First-principles data

1. hydroxylated rutile SnO2(110), 4.7 OH_t and 4.7 OH_b per nm², Ga atom (in CH3Ga; bonded to C, and to 4 O of the surface) of the adsorbed product of the step O-H* + O-GaMe2* → (O)2GaMe* + CH4 (earlier: GaMe3 binds at O-H and loses Me as CH4), surface concentration Γ = 0.78 nm⁻²: r2SCAN+rVV10 (remark: the product may have lower forms) bond distance R(Ga–C) 1.94 Å, smallest r(Ga–O) to a substrate atom 2.04 Å, Ga-O bond length to surface (max) 2.15 Å, vertical distance above the highest heavy atom of the adsorbate-free surface 0.3 Å